tetragonal HfPd2Cu (space group I4/mmm, #139)
functional: DFT (r2SCAN)
net spin moment: 0.0 Bohr magnetons per atom

cubic LiGdCu8Sb6F48 (space group Fm-3m, #225)
functional: DFT (r2SCAN)
remark: the magnetic order is undecided
net spin moment: 0.2 Bohr magnetons per atom

tetragonal CaAl2Te4 (space group I422, #97)
functional: DFT (r2SCAN)
net spin moment: 0.0 Bohr magnetons per atom

tetragonal Sr2CaSiO5 (space group P4/ncc, #130)
functional: DFT (r2SCAN)
net spin moment: 0.0 Bohr magnetons per atom

monoclinic Cu2V4O9 (space group C2/c, #15)
functional: r²SCAN+U
net spin moment: 0.3 Bohr magnetons per atom

triclinic CaSn2F9 (space group P1, #1)
functional: DFT (r2SCAN)
net spin moment: 0.0 Bohr magnetons per atom

monoclinic TlSc8Se3S9 (space group Pm, #6)
functional: DFT (r2SCAN)
net spin moment: 0.0 Bohr magnetons per atom

orthorhombic Zn4S3Cl2 (space group Pmn21, #31)
functional: r²SCAN+rVV10
net spin moment: 0.0 Bohr magnetons per atom

hexagonal Ta3GaC2 (space group P63/mmc, #194)
functional: DFT (r2SCAN)
net spin moment: 0.0 Bohr magnetons per atom

tetragonal Ca4Mg2OsO4 (space group I4/mmm, #139)
functional: r²SCAN+rVV10
remark: the magnetic order is undecided
net spin moment: 0.0 Bohr magnetons per atom

orthorhombic Ti16Os16Ir16Ga15Ge (space group Fmm2, #42)
functional: DFT (r2SCAN)
net spin moment: 0.0 Bohr magnetons per atom

tetragonal ScMg2Si2 (space group P4/mbm, #127)
functional: DFT (r2SCAN)
net spin moment: 0.0 Bohr magnetons per atom

trigonal La7RhTi7NbSb8O48 (space group P3, #143)
functional: DFT (r2SCAN)
remark: the magnetic order is undecided
net spin moment: 0.0 Bohr magnetons per atom

triclinic InCrNbO7 (space group P-1, #2)
functional: r²SCAN+rVV10
net spin moment: 0.0 Bohr magnetons per atom

rhombohedral KNb2CS2 (space group R-3m, #166)
functional: DFT (r2SCAN)
net spin moment: 0.0 Bohr magnetons per atom

tetragonal Sr2MgZnSb2F2 (space group P-4m2, #115)
functional: DFT (r2SCAN)
net spin moment: 0.0 Bohr magnetons per atom

α-quartz-type GaAsO4
functional: DFT (r2SCAN)
net spin moment: 0.0 Bohr magnetons per atom

triclinic GdGe17Si6O47F (space group P1, #1)
functional: DFT (r2SCAN)
remark: the magnetic order is undecided
net spin moment: 0.1 Bohr magnetons per atom

tetragonal Mg24Zn4CrV3O32 (space group P4/mmm, #123)
functional: r²SCAN+U
remark: the magnetic order is undecided
net spin moment: 0.0 Bohr magnetons per atom

Heusler YCu2In (space group Fm-3m)
functional: DFT (r2SCAN)
net spin moment: 0.0 Bohr magnetons per atom

tetragonal LiSc2Zr3Ni4CuPb2Sn3 (space group I-4m2, #119)
functional: r²SCAN+rVV10
net spin moment: 0.0 Bohr magnetons per atom

MnFeOs2 (space group Cmcm)
functional: DFT (r2SCAN)
net spin moment: 0.0 Bohr magnetons per atom

chalcopyrite CuGaSe2 (space group I-42d, #122)
functional: r²SCAN+rVV10
net spin moment: 0.0 Bohr magnetons per atom

rhombohedral Y2BiScO6 (space group R-3, #148)
functional: DFT (r2SCAN)
net spin moment: 0.0 Bohr magnetons per atom

monoclinic LaNiO3 (space group P21/m, #11)
functional: DFT (r2SCAN)
net spin moment: 0.0 Bohr magnetons per atom

HgBe7Te8 (space group C2)
functional: r²SCAN+rVV10
net spin moment: 0.0 Bohr magnetons per atom

LiY4Si3 (space group I4/mcm)
functional: DFT (r2SCAN)
net spin moment: 0.0 Bohr magnetons per atom

orthorhombic Gd2TiO5
functional: hybrid DFT (HSE06)
remark: the magnetic order is undecided
net spin moment: 0.0 Bohr magnetons per atom

cubic WCo2Be (space group Fm-3m, #225)
functional: DFT (r2SCAN)
net spin moment: 0.5 Bohr magnetons per atom

cubic K2Sn2O3
functional: r²SCAN+rVV10
net spin moment: 0.0 Bohr magnetons per atom

tetragonal K2Zn13Te14 (space group P42/nmc, #137)
functional: r²SCAN+rVV10
net spin moment: 0.0 Bohr magnetons per atom

triclinic ZnI2 (space group P1, #1)
functional: DFT (r2SCAN)
net spin moment: 0.0 Bohr magnetons per atom